Formula  System  Method  Remark  net Bader charge on the Sn atom [e]  Total net charge on the ligands (Bader) [e]  Outward shift of the Sn atom [Å]  Number of remaining Sn–surface bonds
SnF4(001)  top Sn atom (originally bonded to 6 F) carrying 4 OH (the surface has 4 F fewer), 1.65 nm² supercell  r²SCAN+rVV10  a state is an ion pair, not a neutral adsorbed molecule  2.74  -2.48  0.22  0